Calculated properties

Compound  Space group  System  Theory  Remark  Result
Sr2TiO3F2  P4/nmm  electrons  HSE06 + SOC  -  thermoelectric power at 300 K and a carrier density of 1e+18 cm⁻³ -549 uV/K; thermoelectric power at 300 K and a carrier density of 1e+19 cm⁻³ -351 uV/K; thermoelectric power at 300 K and a carrier density of 1e+20 cm⁻³ -154 uV/K; thermoelectric power at 300 K and a carrier density of 1e+21 cm⁻³ -22 uV/K
TlDyS2  R-3m, rhombohedral  conduction-band electrons  r2SCAN + SOC  -  thermoelectric power at 300 K and a carrier density of 1e+18 cm⁻³ -624 uV/K; thermoelectric power at 300 K and a carrier density of 1e+19 cm⁻³ -426 uV/K; thermoelectric power at 300 K and a carrier density of 1e+20 cm⁻³ -231 uV/K; thermoelectric power at 300 K and a carrier density of 1e+21 cm⁻³ -69 uV/K
antiperovskite copper palladium nitride  -  conduction-band electrons  r2SCAN + SOC  The undoped crystal's own electrons and holes change the coefficient by 10 μV/K or more up to 10²⁰ per cm³ at 300 K, up to 10²¹ at 600 K and up to 10²¹ at 900 K, and the second set's often at heavier doping and lower temperature too. Those values, of which some even have their sign reversed, hang on the overlap, and on giving electrons and holes the same relaxation time. r2SCAN can close a real gap. HSE06 gives these bands no gap  thermoelectric power at 300 K and a carrier density of 1e+18 cm⁻³ 22 uV/K; thermoelectric power at 300 K and a carrier density of 1e+19 cm⁻³ 21 uV/K; thermoelectric power at 300 K and a carrier density of 1e+20 cm⁻³ 2 uV/K; thermoelectric power at 300 K and a carrier density of 1e+21 cm⁻³ -61 uV/K
hexahydroborite (Ca[B(OH)4]2·2H2O)  -  conduction-band electrons  r2SCAN + SOC  -  thermoelectric power at 300 K and a carrier density of 1e+18 cm⁻³ -416 uV/K; thermoelectric power at 300 K and a carrier density of 1e+19 cm⁻³ -224 uV/K; thermoelectric power at 300 K and a carrier density of 1e+20 cm⁻³ -75 uV/K
Cs2PSe5  P-1, triclinic  conduction-band electrons  HSE06 + SOC  -  thermoelectric power at 300 K and a carrier density of 1e+18 cm⁻³ -564 uV/K; thermoelectric power at 300 K and a carrier density of 1e+19 cm⁻³ -367 uV/K; thermoelectric power at 300 K and a carrier density of 1e+20 cm⁻³ -179 uV/K; thermoelectric power at 300 K and a carrier density of 1e+21 cm⁻³ -32 uV/K
AgCuAl2O4  P-6m2  holes  r2SCAN + SOC  The undoped crystal's own electrons and holes change the coefficient by 10 μV/K or more up to 10¹⁸ per cm³ at 900 K, and the second set's often at heavier doping and lower temperature too. Those values hang on the gap, and on giving electrons and holes the same relaxation time. r2SCAN usually makes a gap too narrow. HSE06 gives these bands a gap of 2.34 eV  thermoelectric power at 300 K and a carrier density of 1e+18 cm⁻³ 814 uV/K; thermoelectric power at 300 K and a carrier density of 1e+19 cm⁻³ 615 uV/K; thermoelectric power at 300 K and a carrier density of 1e+20 cm⁻³ 416 uV/K; thermoelectric power at 300 K and a carrier density of 1e+21 cm⁻³ 210 uV/K
Sr3Ga3Ge2TaO14  P321, trigonal  valence-band holes  r2SCAN + SOC  The holes are so heavy that they may hop rather than move in bands, which the calculation assumes  thermoelectric power at 300 K and a carrier density of 1e+18 cm⁻³ 755 uV/K; thermoelectric power at 300 K and a carrier density of 1e+19 cm⁻³ 557 uV/K; thermoelectric power at 300 K and a carrier density of 1e+20 cm⁻³ 360 uV/K; thermoelectric power at 300 K and a carrier density of 1e+21 cm⁻³ 164 uV/K
K2Mg(CO3)2  R-3m  holes  HSE06 + SOC  -  thermoelectric power at 300 K and a carrier density of 1e+18 cm⁻³ 625 uV/K; thermoelectric power at 300 K and a carrier density of 1e+19 cm⁻³ 427 uV/K; thermoelectric power at 300 K and a carrier density of 1e+20 cm⁻³ 234 uV/K; thermoelectric power at 300 K and a carrier density of 1e+21 cm⁻³ 65 uV/K
NaPTeO5  P-1, triclinic  conduction-band electrons  r2SCAN + SOC  -  thermoelectric power at 300 K and a carrier density of 1e+18 cm⁻³ -604 uV/K; thermoelectric power at 300 K and a carrier density of 1e+19 cm⁻³ -407 uV/K; thermoelectric power at 300 K and a carrier density of 1e+20 cm⁻³ -216 uV/K; thermoelectric power at 300 K and a carrier density of 1e+21 cm⁻³ -66 uV/K
SrCa2O3  P-3m1, trigonal  valence-band holes  HSE06 + SOC  -  thermoelectric power at 300 K and a carrier density of 1e+18 cm⁻³ 643 uV/K; thermoelectric power at 300 K and a carrier density of 1e+19 cm⁻³ 446 uV/K; thermoelectric power at 300 K and a carrier density of 1e+20 cm⁻³ 257 uV/K; thermoelectric power at 300 K and a carrier density of 1e+21 cm⁻³ 104 uV/K
Sr5Sb3F  I4/mcm  holes  r2SCAN + SOC  The undoped crystal's own electrons and holes change the coefficient by 10 μV/K or more up to 10¹⁸ per cm³ at 900 K, and the second set's often at heavier doping and lower temperature too. Those values hang on the gap, and on giving electrons and holes the same relaxation time. r2SCAN usually makes a gap too narrow. HSE06 gives these bands a gap of 0.99 eV  thermoelectric power at 300 K and a carrier density of 1e+18 cm⁻³ 376 uV/K; thermoelectric power at 300 K and a carrier density of 1e+19 cm⁻³ 191 uV/K; thermoelectric power at 300 K and a carrier density of 1e+20 cm⁻³ 70 uV/K; thermoelectric power at 300 K and a carrier density of 1e+21 cm⁻³ 26 uV/K
Sr2SnSbP  P2_1/m, monoclinic  conduction-band electrons  HSE06 + SOC  -  thermoelectric power at 300 K and a carrier density of 1e+18 cm⁻³ -329 uV/K; thermoelectric power at 300 K and a carrier density of 1e+19 cm⁻³ -149 uV/K; thermoelectric power at 300 K and a carrier density of 1e+20 cm⁻³ -43 uV/K; thermoelectric power at 300 K and a carrier density of 1e+21 cm⁻³ -44 uV/K